DFT results

Within r²SCAN, a Sb vacancy neighboring a Si dopant on a Sb site in zinc-blende GaSb (space group F-43m, #216) (charge state 0) is found to have a Bader charge of Ga (one atom 1.8 Å from the defect's centre) of 0.24 e, a Bader charge of Ga (mean over 2 atoms 3.2 Å from the defect's centre) of 0.24 e, a Bader charge of Ga (one atom 3.3 Å from the defect's centre) of 0.28 e, a Bader charge of Sb (one atom 3.5 Å from the defect's centre) of -0.30 e, a Bader charge of Ga (one atom 3.8 Å from the defect's centre) of 0.29 e and a Bader charge of Ga (one atom 4.1 Å from the defect's centre) of 0.21 e. Within RPBE//rev-vdW-DF2, the surface reaction Mo(CH$_2$CHCH$_2$)(CO)$_2$_ads → Mo(CH$_2$CHCH$_2$)(CO)_ads + CO_ads over Mo(111) is found to have an activation barrier from the adsorbed reactant of 0.04 eV. Within rev-vdW-DF2, the band of the symmetric Si-O stretch of O bonded to two Si (mixed with the Si-C stretch of CH2 bonded to C and Si; skeletal bend at Si bonded to C and three O; one mode per cell) at the reacting site after the step O-H* + Si(nPr)(OMe)3 → O-Si(nPr)(OMe)2* + MeOH on SiO$_2$(101) (α-cristobalite, 4.9 single silanols/nm²) (computational cell 1.6 nm² in area) (remark: such values missed their lab check in r2SCAN+rVV10; the product may have lower forms; less sure, as it couples to atoms that were held) is found to have a harmonic wavenumber of 735 cm-1. Within DD-RSH-CAM, a vanadium dopant on a Ti site in tetragonal BaTiO$_3$ (space group P4mm, #99) (remark: the perfect host is probably unstable at 0 K; a charge may not be stable; this method missed its lab check) is found to have a highest stable charge of 1 e and a lowest stable charge of -3 e. An F atom (bonded to 2 Hf of the surface) of reacted SiF4 (split into F3Si (on Hf and O) and F (on Hf)) on bare monoclinic HfO2(001) (coverage 0.95 per nm²) was studied in HSE06 ΔSCF on r2SCAN+rVV10 geometries (remark: not checked against measurements; the surface is metastable, as it has a lower form; other products may be lower), where its core-level F 1s binding-energy shift (relative to F bonded to Si in gaseous SiF4) equals -4.01 eV. The band of the Mo-O stretch of O bonded to Mo and Ti (the higher in wavenumber of 2 such; one mode per cell) at the reacting site after the step MoO2Cl2 → MoO2Cl* + Cl* on bare TiN(100) (1.2 nm² cell) was studied in r2SCAN+rVV10 (remark: the product may have lower forms), where its mean length of the stretching bonds equals 1.793 Å and its Cartesian force constant between the bond's two atoms (along the bond) equals 27.4 eV/Å². Within LAK on r2SCAN geometries, a Ga atom (neighbours O at 1.80, 1.82 and 1.86 Å; nearest metal Ga at 2.59 Å; 2.47 Å from the defect) at an O vacancy holding one H (charge 0; as H on metal; the missing O was bonded to 3 Ga; nearest metals Ga at 1.8 Å, Ga at 1.9 Å, Ga at 2.5 Å, Ga at 3.0 Å and Zn at 3.0 Å) in a-Ga-Zn-O (cation ratio Ga:Zn = 5:1) (remark: a learned potential made the glass; this form is never the stable one in HSE06) is found to have a net s spin on the atom (in its PAW sphere) of 0.021 electrons, a net p spin on the atom (in its PAW sphere) of 0.058 electrons and a net d spin on the atom (in its PAW sphere) of 0.024 electrons. Within LDA on r2SCAN+rVV10 geometries, a polar Pca2_1 HfO$_2$(001) slab between the (110) faces of two tungsten electrodes shorted together (8 cation planes thick, bcc W strained to fit the film, abrupt single-domain model, polarization counted from cubic fluorite, with 1/2 O added and 1/2 H added for each outermost cation at its top interface, polarized away from the top interface) (remark: not checked against measurements; includes any change in the interface's reconstruction) is found to have an energy change from the stoichiometric interface (relative to O2 and H2 at 0 K, uncorrected) of -5.03 eV per OH added. Within ωB97M-V//ωB97X-D3(BJ), the gas-phase dissociation Co(C2Me2)(CO)2(NO)⁻ → Co(C2Me2)(CO)2 + NO⁻ (C2Me2: 2-butyne) (remark: not checked against measurements; spin-contaminated) is found to have a dissociation energy at 0 K of 1.62 eV. Within PBEsol on HSE06 geometries, a native O interstitial neighboring a Ge dopant on an Y site in cubic Y$_2$O$_3$ (charge +2, spin 1/2, on the Y site with 6 O at a mean 2.28 Å, about C1 symmetry, nucleus: Y with 6 O at 2.20 to 2.46 Å, 2.35 Å from the atom with the most spin) (remark: the isotropic part lacks core polarization) is found to have an isotropic ⁸⁹Y hyperfine coupling a of 3.89 MHz and an axial ⁸⁹Y hyperfine coupling b (A∥ = a + 2b) of 0.07 MHz. ZrN (space group Fm-3m, #225) (relaxed [111] tensile loading at a fixed hydrostatic pressure of 8 GPa, with the pressurized crystal as the stress and strain reference) was studied in r²SCAN (remark: past the first instability in r2SCAN), where its stiffness of the softest long-wavelength acoustic wave (at 22.5% tensile strain) equals -3.1 GPa, its stiffness of the softest long-wavelength acoustic wave (at 25% tensile strain) equals -30.1 GPa and its stiffness of the softest long-wavelength acoustic wave (at 37.5% tensile strain) equals -127.0 GPa. SiGe (F-43m) with Se replacing 1.56% of the Si atoms (3.7×10²⁰ cm⁻³) (ordered alloy, periodic dopants (q = 0, site sym. -43m), undoped r2SCAN cell, w/o SOC) was studied in HSE06 on r2SCAN geometries (remark: not checked against measurements; its carriers are neither clearly free nor bound; the conduction band edge is ill-defined), where its shift on doping of the lowest level into which the conduction band edge splits equals -0.300 eV, its spectral weight of the lowest level into which the conduction band edge splits equals 26 %, its shift on doping of the second-lowest level into which the conduction band edge splits equals 0.024 eV, its spectral weight of the second-lowest level into which the conduction band edge splits equals 54 %, its shift on doping of the third-lowest level into which the conduction band edge splits equals 0.154 eV and its spectral weight of the third-lowest level into which the conduction band edge splits equals 19 %. Within PBEsol on HSE06 geometries, an Y dopant on a La site neighboring a Si dopant on a La site in hexagonal La$_2$O$_3$ (charge 0, spin 1/2, about Cs symmetry, nucleus: Y with 7 O at 2.19 to 2.96 Å and 1 Si at 3.19 Å, part of the defect and with the most spin) (remark: this charge is never the stable one; the isotropic part lacks core polarization) is found to have an isotropic ⁸⁹Y hyperfine coupling a of -18.1 MHz and an axial ⁸⁹Y hyperfine coupling b (A∥ = a + 2b) of -1.05 MHz. a shorted capacitor of polar (Pca21) HfO2 (111) between Au(111) electrodes (6 cation planes thick, fcc Au strained to fit the film, abrupt single-domain model, polarization counted from cubic fluorite) was studied in PBEsol on r2SCAN+rVV10 geometries (remark: the same calculation in HSE06 missed its lab check; the electrode is strained by up to 7.7%; an electrode reconstructed), where its electron barrier (interface that the polarization points away from) equals 2.31 eV, its electron barrier (interface that the polarization points toward) equals 1.80 eV, its hole barrier (interface that the polarization points away from) equals 2.05 eV and its hole barrier (interface that the polarization points toward) equals 2.56 eV. Within PBEsol on r2SCAN geometries, Li_i in amorphous TaC (starting positions at the largest voids, after relaxation, mean over sites) (remark: the same calculation in r2SCAN missed its lab check; a learned potential made the glass; the glass settled further at some sites; single hops understate the barrier to diffusion) is found to have a barrier of the easiest single hop of 1.74 eV. The band of the Al-O stretch of OH bonded to two Al (one mode per cell) at the reacting site before the step O-HfCl3* + H2O → O-HfCl2(OH)* + HCl (earlier: HfCl4 binds at O-H and loses Cl as HCl) on α-Al$_2$O$_3$(0001) (hydroxylated, bridging OH: 15.3 nm⁻²) (computational cell 1.4 nm² in area) was studied in r2SCAN+rVV10 (remark: such values missed their lab check in r2SCAN+rVV10; less sure, as it couples to atoms that were held), where its harmonic wavenumber equals 701 cm-1 and its harmonic wavenumber with D in place of H equals 665 cm-1. the pre-reaction complex of the gas-phase protolysis MoO$_2$(CH$_3$O)Cl + CH$_3$OH → MoO$_2$(CH$_3$O)$_2$ + HCl (singlet spin state) was studied in ωB97X-D3(BJ), where its Mo-Cl distance (bond that the reaction breaks) equals 2.34 Å, its Mo-Cl Mayer bond order (bond that the reaction breaks) equals 0.86, its H-O distance (bond that the reaction breaks) equals 0.97 Å, its H-O Mayer bond order (bond that the reaction breaks) equals 0.94, its Mo-O distance (bond that the reaction forms) equals 2.30 Å and its Mo-O Mayer bond order (bond that the reaction forms) equals 0.30. As on Al's site in wurtzite AlN (space group P63mc) (net spin 0 μB at charge 0 and 1 μB at charge -1) was studied in HISS (remark: one charge is never the lowest (negative U); such values missed their lab check), where its relaxation energy (charge 0, from the geometry of charge -1) equals 1.81 eV, its Huang Rhys factor (charge 0, from the geometry of charge -1) equals 37, its effective phonon energy (charge 0, along the 0/-1 configuration coordinate) equals 45 meV, its relaxation energy (charge -1, from the geometry of charge 0) equals 1.63 eV, its Huang Rhys factor (charge -1, from the geometry of charge 0) equals 47 and its effective phonon energy (charge -1, along the 0/-1 configuration coordinate) equals 32 meV. Within r²SCAN, B on Si's site next to interstitial O in 4H-SiC (space group P63mc) (4H polytype, charge -1, Cs symmetry, atom: the defect's B, with 1 O and 3 C as neighbours) is found to have a single-atom (Einstein) wavenumber (stiffest axis, with all other atoms held) of 898 cm-1, a single-atom (Einstein) wavenumber (middle axis, with all other atoms held) of 637 cm-1 and a single-atom (Einstein) wavenumber (softest axis, with all other atoms held) of 633 cm-1. The reaction Sn(Me2amd)2* + F* + H(Me2amd)(g) → Sn(Me2amd)3* + HF(g) (Me2amd = N,N'-dimethylacetamidinate) at a top Sn atom (originally bonded to 6 F) on SnF$_4$ surface with (001) orientation (periodic surface cell, 1.65 nm² in area) was studied in rev-vdW-DF2//r2SCAN+rVV10 (remark: not checked against measurements; a state may be metastable), where its reaction energy of the ligand's uptake equals 0.25 eV. Ta_i in amorphous Ru$_{80}$P$_{20}$ (starting positions at the largest voids, after relaxation, mean over sites) was studied in PBEsol on r2SCAN geometries (remark: not checked against measurements; a learned potential made the glass), where its solution energy (against bulk Ta) equals -0.29 eV. W on Pb's site in galena (PbS) (space group Fm-3m) was studied in r2SCAN+rVV10 (remark: the spin is unsure), where its unpaired electrons (charge +4) equals 0.0, its unpaired electrons (charge +3) equals 1, its unpaired electrons (charge +2) equals 2, its local moment on the W atom (charge +3, in its PAW sphere) equals 0.93 μB and its local moment on the W atom (charge +2, in its PAW sphere) equals 1.68 μB. Within rev-vdW-DF2, the I2 adsorbate on the NiSi(111) slab with mixed Ni–Si termination and a pre-existing O adlayer of 13.0 atoms/nm² (slab area 1.16 × 10⁻¹⁴ cm² per cell) (remark: the surface itself rearranges; the layer rearranges into a lower form than its reference; an adsorbed state may be short-lived; the layer has a lower arrangement that the search missed; may include a further rebuilding of the surface) is found to have a net Bader charge on the adsorbate of 0.21 e, a work function change on adsorption of -0.44 eV and a highest harmonic wavenumber of the adsorbate of 191 cm-1. Within ωB97M-V//ωB97X-D3(BJ), the process e⁻ + SeH(hmds)(g) → SeH(g) + hmds⁺(g, rearranged) + 2 e⁻ (hmds: bis(trimethylsilyl)amido) (remark: not checked against measurements) is found to have a thermochemical threshold energy at 0 K of 8.09 eV.